Computed values

compound, space group, case, functional, remark, result, observed
RbSnAs, R3m, -, r²SCAN, -, D_calc 4.553 g cm⁻³; average nearest-neighbour interatomic distance 2.994 angstrom; length of lattice vector a 4.147 angstrom; c 20.50 angstrom; Rb-site bond length averaged over the 14 nearest neighbours 3.926 angstrom, -
InSn, P4/mmm, -1% uniaxial strain along [100], HSE06, -, calculated bandgap energy 0.0 eV, "unstrained InSn (phase not stated): band gap 0 eV (a metal, no gap)"
cubic LaScCu₂, Fm3̄m, -, PBEsol, -, density of states within about 0.2 eV of the Fermi energy 0.920 states/eV per atom; orientationally averaged unscreened plasma frequency 4.651 eV; ρ_0λ averaged over transport directions 10.61 10⁻¹⁶ Ω m², -
trigonal LaZnAs, P3m1, -, PBEsol, -, D_calc 7.016 g cm⁻³; average nearest-neighbour interatomic distance 2.672 angstrom; length of lattice vector a 4.233 angstrom; c 4.258 angstrom; Zn-site bond length averaged over the 3 nearest neighbours 2.481 angstrom, -
rhombohedral In₂Ga₂AlSb₅, R3m, -, PBEsol, -, formation energy -0.1 eV per atom, -
hexagonal BaCuIn, P6̄m2, -, r2SCAN+rVV10, -, volume per atom 29 Å3/atom, -
tetragonal LaAuGa₆, P4/mmm, at 15 GPa, r²SCAN, -, lowest Γ-point phonon frequency excluding acoustic modes (imaginary reported as negative) 49.66 1/cm, -
tetragonal LiKSO₄, I4̄, -, PBEsol+D3, -, lowest Γ-point phonon frequency excluding acoustic modes (imaginary reported as negative) -44.42 1/cm, -
Na2LiInBrCl5, P1, -, PBEsol, -, average electron effective mass 0.75 m_0, -
Be2C3, Pnnm, +3.6% uniaxial strain along [010], LDA, without LO-TO splitting, ω_max(Γ) 1870 1/cm, -
orthorhombic Sc₃As₂Se, Immm, -, AM05, -, density of states within about 0.2 eV of the Fermi energy 0.308 states/eV per atom, -
hexagonal Zn₄Pd₂GaAl, P6̄m2, -, optB86b-vdW, -, volume per atom 16 Å3/atom, -